orthorhombic IrThSb3 (space group Pbcm, no. 57), gap: HSE06 by r²SCAN, with independent particles => thickness giving an optical density (OD) of 3 at a wavelength of 193 nm 43 nm, optical constant n of the film at a wavelength of 193 nm 1.57, thin-film extinction coefficient (k) at λ = 193 nm 2.49